DFT results

[PET-OMAD-S (machine-learned potential)] CuIrMo₂ in #25, at 2 GPa: mean atomic volume = 13.9 Å³/atom
[GGA-PBE] GaInSb₂ in #156, at 0.5 GPa (remark: without LO-TO splitting): highest phonon wavenumber at q = 0 (without LO–TO splitting) = 198 cm^-1
[PET-OMat-S (machine-learned potential)] MnPS3, sheet, -0.75% biaxial strain in its plane: strain-induced change in total energy = 0.832 meV/atom, average in-plane stress (tensile positive) = -0.574 N/m
[r²SCAN] SnGeTe₂ in #74: D_calc = 6.284 g/cm3, average nearest-neighbor distance = 3.055 Å, unit-cell parameter a = 8.733 Å, unit-cell parameter b = 12.36 Å, c-axis length = 8.746 Å
[SevenNet-0 (machine-learned potential)] MoSnLi₂O₆ in #148 (remark: without LO-TO splitting): highest phonon wavenumber at q = 0 (without LO–TO splitting) = 800 cm^-1
[GGA-PBEsol] Al₃In₂P₃As₂ in #160: average electron effective mass = 0.35 m_e
[GGA-PBEsol] Ba3Ti2O7 in Fmm2: calculated minimum direct band gap = 2.212 eV
[GGA-PBEsol] NbTaHfN₃ in #11, uniaxial strain ε = -2.4% along [100]: mean atomic volume = 10.7 Å³/atom
[PET-OMat-S (machine-learned potential)] AlAuIr₃B₇ in #6: B0 = 215 GPa
[HSE06@PBE] GaInBi₂O₆ in #187: calculated minimum direct band gap = 3.067 eV
[GGA-PBEsol] Al₂GaIn₂P₅ in #160, ε_biax = +0.5% in the (10-10) plane: c-axis length = 49.07 Å, D_calc = 3.763 g/cm3, average nearest-neighbor distance = 2.399 Å, shortest bond length from P to its first coordination sphere = 2.355 Å, longest P bond length in the first coordination shell = 2.552 Å, strain perpendicular to the (10-10) plane = -0.355 %
[GGA-PBE] Mn₂₃La₆C in #225: largest local magnetic moment (spin contribution) = 2.820 μ_B
[GFN1-xTB (tight binding)] B₂NP in #160: directionally averaged hole effective mass (harmonic mean) = 0.321 m_e, G_Hill = 170.8 GPa, E_Hill = 404.6 GPa, C11 = 412.4 GPa, C12 = 83.84 GPa
[MACE-MPA-0 (machine-learned potential)] CdSn₂CaO₄ in #6, at 1.5 GPa: mean atomic volume = 18.1 Å³/atom
[r²SCAN] Nb₂AlLiO₆ in #25, at 6 GPa: longest Li bond length in the first coordination shell = 2.219 Å, volumetric strain = -4.857 %
[MACE-MPA-0 (machine-learned potential)] perovskite MgCNi₃, uniaxial strain ε = -1.6% along [001]: strain-induced change in total energy = 2.440 meV/atom, uniaxial stress σ (positive in tension) = -4.424 GPa